DFT results

At the GGA-PBEsol level, gallium-site silicon (site 2 of 5) in Ga$_{5}$AlN$_{6}$ (No. 156) (x_Si = 6.67%) shows a unit cell dimension a of 3.171 Å, a unit-cell parameter c of 15.48 Å, an avg. dopant–NN distance (4 neighbors) of 1.782 Å and a per-atom volume change ΔV/V$_{0}$ of 0.080 %.
According to GGA-PBEsol, In$_{2}$AlGaO$_{6}$ (No. 8) has a unit cell dimension a of 12.93 Å, a lattice constant b of 3.202 Å, a unit-cell parameter c of 5.971 Å, a calculated density of 5.790 g/cm3, an average distance from each atom to its closest neighbor of 1.873 Å and a β (conventional cell) of 101.4 degrees.
According to GGA-PBEsol, lead-site scandium in PbTi$_{3}$O$_{8}$ (No. 65) (1 out of 4) has a unit cell dimension a of 6.599 Å, a lattice constant b of 6.623 Å, a unit-cell parameter c of 6.102 Å, an avg. dopant–NN distance (6 neighbors) of 2.090 Å and a per-atom volume change ΔV/V$_{0}$ of -0.890 %.
At the GGA-PBEsol level, LaY$_{2}$ (No. 187) shows a unit cell dimension a of 3.610 Å, a unit-cell parameter c of 17.22 Å, a calculated density of 5.412 g/cm3, an average distance from each atom to its closest neighbor of 3.523 Å and a shortest interatomic distance of 3.470 Å.